Formula & System & Functional & Remark & Infrared intensity per cell for polarization perpendicular to the surface [km/mol] \\
\hline
amorphous SiO2 with 4.1 OH per nm² & band of the bend of OH bonded to Si (the higher in wavenumber of 2 such; one mode per cell) at the reacting site after the step O-H* + SiMe3(OMe) → O-SiMe2(OMe)* + CH4, 1.5 nm² cell & rev-vdW-DF2 & not checked against measurements; one small patch, and a learned potential made the glass; the product may have lower forms & 43 \\